DFT results

compound & symmetry & case & method & remark & calculated band gap [eV] & expt. \\
\hline
VS & P-6m2 & (11-20) surface, 9.3 Å film & PBEsol+DMFT & - & 0.00 & - \\
HgAlSCl & P3m1 & - & r²SCAN+D3(BJ)-ATM & doubtful: it relaxed to a cell whose proportions differ from the given one's by over 8% & 1.70 & - \\
LiRuO3(001) slab & P21/m & film 7.1 angstroms in thickness & HSE06 hybrid DFT & - & 0.00 & - \\
SnSi3C(010) slab & Imm2 & film 7.5 angstroms in thickness & HSE06 hybrid DFT & - & 0.00 & - \\
C49 zirconium disilicide(100) slab & - & film 7.3 angstroms in thickness & HSE06 hybrid DFT & - & 0.00 & bulk ZrSi2 (Cmcm): band gap 0 eV (metallic, no gap) \\
HfAuAg & P4/nmm & - & HSE06 hybrid DFT & - & 0.00 & - \\
Mg5La2Sc & I4/mmm & - & SCAN+rVV10 & - & 0.00 & - \\
Ba3SrTaNbO9 & P3m1 & - & HSE06 hybrid DFT & - & 4.49 & - \\
SrGa2Si2(11-20) slab & P-3m1 & film 6.3 angstroms in thickness & DFT-LDA & - & 0.00 & - \\
La4CoSb2 & Cmmm & - & DFT (PBEsol) & - & 0.00 & - \\
Ti6RuFe & - & (100) film, about 11 Å thick ({110} on the underlying tetragonal axes), with Mn for the outermost Fe & HISS & - & 0.00 & - \\
In6PSb5(100) slab & C2 & film 13.6 angstroms in thickness & MS-PBEl & - & 0.57 & - \\
Ba2SrAu6(10-10) slab & P6/mmm & film 14.3 angstroms in thickness & HSE06 hybrid DFT & - & 0.00 & - \\
Ca6SiGeN6 & R3 & - & HSE06 hybrid DFT & - & 1.22 & - \\
KTlCl4 & I41/a & - & HSE06 hybrid DFT & - & 3.74 & - \\
HfZr2S5Te & P1 & - & v2-sregTM & - & 0.83 & - \\